With DD-PBE0 on HSE06 geometries, we obtain for Co on Sn's site in rutile SnO2 (P42/mnm) (charge +1, spin 1, about C2v symmetry, nucleus: Sn with 6 O at 2.05 to 2.11 Å, 3.7 Å from the atom with the most spin, mean of 4 alike) (remark: the ground state is unsure; the isotropic part lacks core polarization) an isotropic ¹¹⁹Sn hyperfine coupling a of -9.73 MHz and an axial ¹¹⁹Sn hyperfine coupling b (A∥ = a + 2b) of -0.23 MHz.